Ru(0001) (clean surface), H2 adsorbed on a full inhibitor layer of bis(dimethylamino)dimethylsilane (bound by SiMe2(NMe2)2 → SiC6H17N2* + ½ H2; 1.9 per nm²), in-plane cell area 1.57 nm² by r2SCAN+rVV10 (remark: the reference surface relaxed to a lower form) => shortest distance from the molecule's H to the surface's Ru 3.17 Å, net Bader charge of the adsorbed molecule -0.03 e